the gas-phase addition WOCl4 + H2O → W(OH)2Cl4 | ωB97M-V//ωB97X-D3(BJ) | Eckart tunneling factor at the highest transition state (100 °C) 5.5 | Eckart tunneling factor at the highest transition state (200 °C) 2.6 | Eckart tunneling factor at the highest transition state (300 °C) 1.9 | Eckart tunneling factor at the highest transition state (400 °C) 1.6
gas-phase silylation Nb((CH3)3CN)(N(CH3)2)3 + Si2H6 → Nb((CH3)3CN)(N(CH3)2)2(SiH3) + SiH3N(CH3)2 | ωB97M-V//ωB97X-D3(BJ) | Eckart tunneling factor at the highest transition state (100 °C) 1 | Eckart tunneling factor at the highest transition state (200 °C) 1 | Eckart tunneling factor at the highest transition state (300 °C) 1 | Eckart tunneling factor at the highest transition state (400 °C) 1
gas-phase insertion MoH2Cp2 + SiF2 → MoH(SiHF2)Cp2 | ωB97M-V//ωB97X-D3(BJ) | Eckart tunneling factor at the highest transition state (100 °C) 1.1 | Eckart tunneling factor at the highest transition state (200 °C) 1.1 | Eckart tunneling factor at the highest transition state (300 °C) 1.1 | Eckart tunneling factor at the highest transition state (400 °C) 1
the gas-phase protolysis SiHCl3 + CH3CH(CH3)OH → SiCl3OCH(CH3)2 + H2 | ωB97M-V//ωB97X-D3(BJ) | Eckart tunneling factor at the highest transition state (100 °C) 4.5 | Eckart tunneling factor at the highest transition state (200 °C) 2.3 | Eckart tunneling factor at the highest transition state (300 °C) 1.7 | Eckart tunneling factor at the highest transition state (400 °C) 1.5
formation of MoO(SiH$_3$)(OH)F$_2$ from MoO$_2$F$_2$ and SiH$_4$ via gas-phase addition | ωB97M-V//ωB97X-D3(BJ) | Eckart tunneling factor at the highest transition state (100 °C) 6.9 | Eckart tunneling factor at the highest transition state (200 °C) 2.8 | Eckart tunneling factor at the highest transition state (300 °C) 1.9 | Eckart tunneling factor at the highest transition state (400 °C) 1.6
the gas-phase abstraction Rh(cod)Cp + H → Rh(cyclo[CH2CH2CHCHCH2CHCHCH])Cp + H2, cod: 1,5-cyclooctadiene | ωB97M-V//ωB97X-D3(BJ) | Eckart tunneling factor at the highest transition state (100 °C) 2.9 | Eckart tunneling factor at the highest transition state (200 °C) 2 | Eckart tunneling factor at the highest transition state (300 °C) 1.6 | Eckart tunneling factor at the highest transition state (400 °C) 1.4
gas-phase protolysis Rh(C2H4)2Cp + N2H4 → Rh(NH2NH)(C2H4)2 + CpH | ωB97M-V//ωB97X-D3(BJ) | Eckart tunneling factor at the highest transition state (100 °C) 1.5 | Eckart tunneling factor at the highest transition state (200 °C) 1.3 | Eckart tunneling factor at the highest transition state (300 °C) 1.2 | Eckart tunneling factor at the highest transition state (400 °C) 1.1
the gas-phase protolysis Mo(CH2CHCH2)Cp(CO)2 + CH3OH → Mo(CH3O)Cp(CO)2 + CH3CHCH2 | ωB97M-V//ωB97X-D3(BJ) | Eckart tunneling factor at the highest transition state (100 °C) 2.9 | Eckart tunneling factor at the highest transition state (200 °C) 1.9 | Eckart tunneling factor at the highest transition state (300 °C) 1.5 | Eckart tunneling factor at the highest transition state (400 °C) 1.4
the gas-phase oxidative addition WCp2 + SiH2Cl2 → WH(SiHCl2)Cp2 | ωB97M-V//ωB97X-D3(BJ) | Eckart tunneling factor at the highest transition state (100 °C, triplet path) 1 | Eckart tunneling factor at the highest transition state (200 °C, triplet path) 1 | Eckart tunneling factor at the highest transition state (300 °C, triplet path) 1 | Eckart tunneling factor at the highest transition state (400 °C, triplet path) 1
bimolecular gas-phase exchange MoCl$_5$ + SiH$_2$Cl$_2$ → MoHCl$_4$ + SiHCl$_3$ | ωB97M-V//ωB97X-D3(BJ) (ωB97X-V for some structures) | Eckart tunneling factor at the highest transition state (100 °C) 1 | Eckart tunneling factor at the highest transition state (200 °C) 1 | Eckart tunneling factor at the highest transition state (300 °C) 1 | Eckart tunneling factor at the highest transition state (400 °C) 1
gas-phase reaction H2O + Si(NH2)4 → NH3 + Si(OH)(NH2)3, second reactant: a molecular model of an amino group; surface modeled: silicon nitride | ωB97M-V//ωB97X-D3(BJ) | Eckart tunneling factor at the highest transition state (100 °C) 2 | Eckart tunneling factor at the highest transition state (200 °C) 1.5 | Eckart tunneling factor at the highest transition state (300 °C) 1.3 | Eckart tunneling factor at the highest transition state (400 °C) 1.2
SnCl$_4$ + SiH$_4$ → Sn(SiH$_3$)Cl$_3$ + HCl (silylation, gas phase) | ωB97M-V//ωB97X-D3(BJ) | Eckart tunneling factor at the highest transition state (100 °C) 3.6 | Eckart tunneling factor at the highest transition state (200 °C) 2 | Eckart tunneling factor at the highest transition state (300 °C) 1.6 | Eckart tunneling factor at the highest transition state (400 °C) 1.4
gas-phase reaction SiCl(CH3)3 + C6H5OH → Si(CH3)3(OC6H5) + HCl, second reactant: a molecular model of a phenolic hydroxyl; surface modeled: an oxidised carbon mask, or a resist | ωB97M-V//ωB97X-D3(BJ) | Eckart tunneling factor at the highest transition state (100 °C) 1 | Eckart tunneling factor at the highest transition state (200 °C) 1 | Eckart tunneling factor at the highest transition state (300 °C) 1 | Eckart tunneling factor at the highest transition state (400 °C) 1
protonolysis reaction TiI4(g) + N2H4(g) → Ti(NH2NH)I3(g) + HI(g) | ωB97M-V//ωB97X-D3(BJ) | Eckart tunneling factor at the highest transition state (100 °C) 1 | Eckart tunneling factor at the highest transition state (200 °C) 1 | Eckart tunneling factor at the highest transition state (300 °C) 1 | Eckart tunneling factor at the highest transition state (400 °C) 1
gas-phase abstraction Ru(CH2CHCHCH2)(PhEt) + OH → Ru(cyclo[C(CH2CH2)CHCHCHCHCH])(CH2CHCHCH2) + H2O, PhEt: ethylbenzene | ωB97M-V//ωB97X-D3(BJ) | Eckart tunneling factor at the highest transition state (100 °C) 1 | Eckart tunneling factor at the highest transition state (200 °C) 1 | Eckart tunneling factor at the highest transition state (300 °C) 1 | Eckart tunneling factor at the highest transition state (400 °C) 1
gas-phase reaction HfCp2Cl2 + SiH3OSiOSiH3 → Hf(SiCl(OSiH3)2)Cp2Cl, second reactant: a molecular model of a twofold Si, which is a silylene; surface modeled: silica | ωB97M-V//ωB97X-D3(BJ) | Eckart tunneling factor at the highest transition state (100 °C) 1 | Eckart tunneling factor at the highest transition state (200 °C) 1 | Eckart tunneling factor at the highest transition state (300 °C) 1 | Eckart tunneling factor at the highest transition state (400 °C) 1
the gas-phase abstraction InF3 + H → InF2 + HF | ωB97M-V//ωB97X-D3(BJ) | Eckart tunneling factor at the highest transition state (100 °C) 1 | Eckart tunneling factor at the highest transition state (200 °C) 1 | Eckart tunneling factor at the highest transition state (300 °C) 1 | Eckart tunneling factor at the highest transition state (400 °C) 1
gas-phase protolysis Ir(MeCp)(cod) + HI → Ir(cod)I + MeCpH, MeCpH: 1-methylcyclopentadiene, cod: 1,5-cyclooctadiene | ωB97M-V//ωB97X-D3(BJ) | Eckart tunneling factor at the highest transition state (100 °C) 1 | Eckart tunneling factor at the highest transition state (200 °C) 1 | Eckart tunneling factor at the highest transition state (300 °C) 1 | Eckart tunneling factor at the highest transition state (400 °C) 1
gas-phase oxidative addition Ru(C2H5)Cp(CO) + Si2H6 → Ru(C2H5)(SiH3)2Cp(CO) | ωB97M-V//ωB97X-D3(BJ) | Eckart tunneling factor at the highest transition state (100 °C) 1.2 | Eckart tunneling factor at the highest transition state (200 °C) 1.1 | Eckart tunneling factor at the highest transition state (300 °C) 1.1 | Eckart tunneling factor at the highest transition state (400 °C) 1.1
bimolecular gas-phase exchange ReCl$_5$ + Si$_2$H$_6$ → ReHCl$_4$ + SiH$_3$SiH$_2$Cl | ωB97M-V//ωB97X-D3(BJ) | Eckart tunneling factor at the highest transition state (100 °C) 1 | Eckart tunneling factor at the highest transition state (200 °C) 1 | Eckart tunneling factor at the highest transition state (300 °C) 1 | Eckart tunneling factor at the highest transition state (400 °C) 1
the gas-phase protolysis MoCl4 + CH3CH(CH3)OH → Mo(CH3CH(CH3)O)Cl3 + HCl | ωB97M-V//ωB97X-D3(BJ) | Eckart tunneling factor at the highest transition state (100 °C) 1 | Eckart tunneling factor at the highest transition state (200 °C) 1 | Eckart tunneling factor at the highest transition state (300 °C) 1 | Eckart tunneling factor at the highest transition state (400 °C) 1
gas-phase silylation Pt(MeCp)(CH3)3 + Si2H6 → Pt(MeCp)(SiH3)(CH3)2 + SiH3CH3 | ωB97M-V//ωB97X-D3(BJ) | Eckart tunneling factor at the highest transition state (100 °C) 1.1 | Eckart tunneling factor at the highest transition state (200 °C) 1 | Eckart tunneling factor at the highest transition state (300 °C) 1 | Eckart tunneling factor at the highest transition state (400 °C) 1
bimolecular oxidative-addition reaction between RhCl(CO)(g) and CH$_3$OH(g) producing RhH(CH$_3$O)Cl(CO)(g) | ωB97M-V//ωB97X-D3(BJ) | Eckart tunneling factor at the highest transition state (100 °C, singlet path) 2.5 | Eckart tunneling factor at the highest transition state (200 °C, singlet path) 1.7 | Eckart tunneling factor at the highest transition state (300 °C, singlet path) 1.4 | Eckart tunneling factor at the highest transition state (400 °C, singlet path) 1.3
Rh(CH$_2$CHCH$_2$)$_3$ + SiH$_3$N(CH$_3$)$_2$ → Rh(CH$_2$CHCH$_2$)$_2$(N(CH$_3$)$_2$) + SiH$_3$CH$_2$CHCH$_2$ (ligand exchange, gas phase) | ωB97M-V//ωB97X-D3(BJ) | Eckart tunneling factor at the highest transition state (100 °C) 1 | Eckart tunneling factor at the highest transition state (200 °C) 1 | Eckart tunneling factor at the highest transition state (300 °C) 1 | Eckart tunneling factor at the highest transition state (400 °C) 1
vapor-phase reaction of Ir(acac)(CO)$_2$ with CH$_3$OH to form the oxidative-addition product IrH(CH$_3$O)(acac)(CO)$_2$, acac: acetylacetonate | ωB97M-V//ωB97X-D3(BJ) | Eckart tunneling factor at the highest transition state (100 °C) 4.7 | Eckart tunneling factor at the highest transition state (200 °C) 2.4 | Eckart tunneling factor at the highest transition state (300 °C) 1.7 | Eckart tunneling factor at the highest transition state (400 °C) 1.5
gas-phase conversion of TiBr$_4$ to Ti(NH$_2$NH)Br$_3$ via protonolysis by N$_2$H$_4$ with release of HBr | ωB97M-V//ωB97X-D3(BJ) | Eckart tunneling factor at the highest transition state (100 °C) 1 | Eckart tunneling factor at the highest transition state (200 °C) 1 | Eckart tunneling factor at the highest transition state (300 °C) 1 | Eckart tunneling factor at the highest transition state (400 °C) 1
Si(CH$_3$)$_3$(N(CH$_3$)$_2$) + Zn(C$_2$H$_5$)$_2$ → Si(CH$_2$CH$_3$)(CH$_3$)$_2$(N(CH$_3$)$_2$) + Zn(C$_2$H$_5$)(CH$_3$) (gas phase, ligand exchange) | ωB97M-V//ωB97X-D3(BJ) | Eckart tunneling factor at the highest transition state (100 °C) 1 | Eckart tunneling factor at the highest transition state (200 °C) 1 | Eckart tunneling factor at the highest transition state (300 °C) 1 | Eckart tunneling factor at the highest transition state (400 °C) 1
gas-phase reaction Al(CH3)3 + Si(OCH3)(OSiH3)3 → Al(CH3O)(CH3)2 + Si(CH3)(OSiH3)3, second reactant: a molecular model of a methoxy group; surface modeled: silica | ωB97M-V//ωB97X-D3(BJ) | Eckart tunneling factor at the highest transition state (100 °C) 1 | Eckart tunneling factor at the highest transition state (200 °C) 1 | Eckart tunneling factor at the highest transition state (300 °C) 1 | Eckart tunneling factor at the highest transition state (400 °C) 1
bimolecular gas-phase exchange MoF$_5$ + BH$_3$ → MoHF$_4$ + BH$_2$F | ωB97M-V//ωB97X-D3(BJ) | Eckart tunneling factor at the highest transition state (100 °C) 1 | Eckart tunneling factor at the highest transition state (200 °C) 1 | Eckart tunneling factor at the highest transition state (300 °C) 1 | Eckart tunneling factor at the highest transition state (400 °C) 1
bimolecular gas-phase exchange MoOF$_4$ + Si$_2$H$_6$ → MoH(O)F$_3$ + SiH$_3$SiH$_2$F | ωB97M-V//ωB97X-D3(BJ) (ωB97X-V for some structures) | Eckart tunneling factor at the highest transition state (100 °C) 1 | Eckart tunneling factor at the highest transition state (200 °C) 1 | Eckart tunneling factor at the highest transition state (300 °C) 1 | Eckart tunneling factor at the highest transition state (400 °C) 1
gas-phase reaction MoF6 + cyclo[CH2SiH2CH2SiH2] → Mo(CH2SiH2CH2SiH2F)F5, second reactant: a molecular model of a carbosilane ring of two Si; surface modeled: a low-k organosilicate | ωB97M-V//ωB97X-D3(BJ) | Eckart tunneling factor at the highest transition state (100 °C) 1 | Eckart tunneling factor at the highest transition state (200 °C) 1 | Eckart tunneling factor at the highest transition state (300 °C) 1 | Eckart tunneling factor at the highest transition state (400 °C) 1
the gas-phase reaction Ru(cyclo[CHCHCHCHN])(EtCp) + Si(OH)(NH2)3 → Ru(cyclo[CHCHCHCHN])(OSi(NH2)3) + EtCpH, second reactant: a molecular model of a silanol on nitride; surface modeled: silicon nitride; EtCpH: 1-ethylcyclopentadiene | ωB97M-V//ωB97X-D3(BJ) (remark: another of the model's groups binds in the highest saddle, which may lie too low) | Eckart tunneling factor at the highest transition state (100 °C) 1 | Eckart tunneling factor at the highest transition state (200 °C) 1 | Eckart tunneling factor at the highest transition state (300 °C) 1 | Eckart tunneling factor at the highest transition state (400 °C) 1